* Ba2TiNbO6 (space group P4/mmm): DFT-PBE electronic DOS g(E_F) 0.222 states/eV per atom
* hexagonal NbMoS4 (space group P-6m2, no. 187): WC electronic DOS g(E_F) 0.430 states/eV per atom
* TiV3O6 (space group R3): DFT-PBE electronic DOS g(E_F) 0.619 states/eV per atom, spin polarization near E_F 33.12 %, maximum local spin moment 1.563 μ_B
* rhombohedral CoPt3Sn4 (space group R3m, no. 160): RPBE electronic DOS g(E_F) 0.503 states/eV per atom
* orthorhombic WMo (space group Cmmm, no. 65): DFT-PBEsol electronic DOS g(E_F) 0.521 states/eV per atom, ⟨v_F⟩ 8.119 10⁵ m/s
* Sc2Zn2CP2 (space group P-6m2), -3.6% biaxial strain in the (0001) plane: DFT-PBE electronic DOS g(E_F) 0.186 states/eV per atom, strain energy per atom 34.56 meV/atom, average in-plane normal stress (+ tensile, − compressive) -9.529 GPa
* rock-salt gallium(III) arsenide: DFT-PBE electronic DOS g(E_F) 0.574 states/eV per atom, ⟨v_F⟩ 9.186 10⁵ m/s
* tetragonal YInN2 (space group P4/mmm, no. 123), (001)-plane biaxial strain: -2%: DFT-PBEsol electronic DOS g(E_F) 0.013 states/eV per atom, strain energy per atom 12.56 meV/atom, average in-plane normal stress (+ tensile, − compressive) -7.708 GPa
* Cs2CrCl4 (space group I4/mmm): DFT-PBE electronic DOS g(E_F) 0.123 states/eV per atom, spin polarization near E_F 100 %, maximum local spin moment 3.641 μ_B
* hexagonal titanium monoarsenide (space group P63/mmc, no. 194): DFT-PBEsol electronic DOS g(E_F) 0.910 states/eV per atom, spin polarization near E_F 4.35 %, maximum local spin moment 0.224 μ_B
* cubic zinc metal (space group Fm-3m, no. 225): DFT-PBE (remark: doubtful) electronic DOS g(E_F) 0.337 states/eV per atom, ⟨v_F⟩ 13.54 10⁵ m/s
* ZnSiS3, nanosheet: rev-vdW-DF2 electronic DOS g(E_F) 0.228 states/eV per atom